Crystal & Space group & System & Theory & Result \\
\hline
As4Be2GeSi & Pc & - & r2SCAN+rVV10 & theoretical density 4.53 g/cc; cohesive energy 3.87 eV atom⁻¹ \\
CGaLa3 & Pnma & - & PBEsol & G 24 GPa; Young modulus 64 GPa \\
SrCa(O2)2 & C2/m & - & r2SCAN & volume per atom 13.6 A^3/atom \\
Ba5W4O15 & P-3m1 & - & r2SCAN & volume per atom 13.8 A^3/atom \\
Ca15PoS14 & P6_3/mmc & neutral vacant S site & r2SCAN & net moment change per monovacancy (ΔM_vac) 0.00 μ_B \\
As3Ga3TeZn & R3m & - & HSE06 & calculated minimum direct band gap 1.15 eV; calculated electronic band gap E_g with SOC included 0.98 eV \\
NScTa2 & I4/mmm & - & r2SCAN & volume per atom 15.0 A^3/atom \\
OsV & Pm-3m & H in an interstitial position & r2SCAN & interstitial hydrogen binding energy -0.51 eV; relaxation volume of one H interstitial 2.3 Å^3; net spin moment change of the simulation cell after inserting one hydrogen atom -0.78 μ_B \\